Simulation summary

compound, symmetry, case, functional, remark, result
hydroxylated m-HfO2(001) at a bridging OH coverage of 7.6 nm⁻², -, "F atom (bonded to Hf of the surface; F-surface Hf 1.97 Å) of reacted NF3 (split into NO (with O from the slab, on O) and 3 × F (on Hf)), 0.95 nm⁻² coverage", PBEsol ΔSCF on r2SCAN+rVV10 geometries, not checked against measurements; other products may be lower, core-level F 1s binding-energy shift (relative to F bonded to N in gaseous NF3) -6.12 eV
ordered Mg0.75Cd0.25Te, "P-43m, No. 215", "substitutional C on the Cd site (C_Cd), atomically ordered alloy", DD-RSH-CAM, -, zero phonon line (electron capture at charge +1) 2.07 eV; relaxation energy (electron capture at charge +1) 0.34 eV; mean phonon energy (electron capture at charge +1) 25 meV; lower bound on the Huang Rhys factor (electron capture at charge +1) 13.6; classical barrier to nonradiative capture (electron capture at charge +1) 2.23 eV; emission peak if radiative (electron capture at charge +1) 1.73 eV